With rev-vdW-DF2, we obtain for SiCl₃ bound to the Si-terminated (210) face of HfSi (unit cell with b < c < a) a shortest bond from adsorbate Si to surface Hf of 2.62 Å, a shortest bond from adsorbate Cl to surface Hf of 2.63 Å and a longest Cl-Si bond length within the adsorbate of 2.31 Å.